r2SCAN gives Ta5Mo4Mn (#123) a net moment of 0.00 μB per atom. r2SCAN gives Rb2LiPO4 (Cmc21) a net moment of 0.00 μB per atom. HSE06 gives Cu2HgSnTeS3 (#8) a net moment of 0.00 μB per atom. HSEsol gives HfZrO4 (#65) a net moment of 0.00 μB per atom. r2SCAN gives TiV4W (F-43m) a net moment of 0.00 μB per atom. r2SCAN predicts that YAgTe2 (P-421m) has a net moment of 0.00 μB per atom. r2SCAN gives Nd(OH)2Cl (#11) (remark: 4f moments left out) a net moment of 0.00 μB per atom. r2SCAN predicts that NaAg23S8F8 (P1) has a net moment of 0.00 μB per atom. r2SCAN gives Ti6SiC4 (#194) a net moment of 0.00 μB per atom. r²SCANh gives PbY2Te4 (P2/m) a net moment of 0.00 μB per atom. r²SCAN+rVV10 gives LaPtAl4 (#63) a net moment of 0.00 μB per atom. r2SCAN gives Hg8Se7S (F-43m) a net moment of 0.00 μB per atom. r2SCAN predicts that HfNi5 (#216) has a net moment of 0.25 μB per atom. r²SCAN+rVV10 gives RbIn4 (#139) a net moment of 0.00 μB per atom. r2SCAN predicts that Sr5NiNb36O96 (#6) (remark: the magnetic order is undecided) has a net moment of 0.01 μB per atom. r2SCAN predicts that Ba2InRuO6 (P-3m1) has a net moment of 0.00 μB per atom. r2SCAN predicts that LaBr2F (P63/mmc) has a net moment of 0.00 μB per atom. r²SCANh predicts that Ag7CuGe4Se4S8 (P1) has a net moment of 0.00 μB per atom. r²SCAN+U gives ErV3O9 (C2/c) (remark: 4f moments left out) a net moment of 0.00 μB per atom. HSE06 gives Cd2Zn2TeSe3 (C2) a net moment of 0.00 μB per atom. r2SCAN gives BaCa2Zn (#99) a net moment of 0.00 μB per atom. r²SCAN+rVV10 gives Hg5Tl7 (#12) a net moment of 0.00 μB per atom. r2SCAN gives Li2LaGe2 (#139) a net moment of 0.00 μB per atom. HSEsol predicts that Ag8Ga7SbTe8S8 (#1) has a net moment of 0.00 μB per atom. r²SCAN+rVV10 gives rock-salt TlCl a net moment of 0.00 μB per atom. r²SCAN+rVV10 gives Mg8Pd (#139) a net moment of 0.00 μB per atom. r2SCAN gives NiIr2 (#71) a net moment of 0.00 μB per atom. r2SCAN gives La2Y3Pt4 (#14) a net moment of 0.00 μB per atom. r2SCAN predicts that Zr2TcAl (#123) has a net moment of 0.00 μB per atom. r2SCAN gives SrLa2Cu6 (#191) a net moment of 0.00 μB per atom. HSE06 predicts that MgZn2BeO4 (#121) has a net moment of 0.00 μB per atom. r2SCAN predicts that CdPuO4 (#65) has a net moment of 0.00 μB per atom.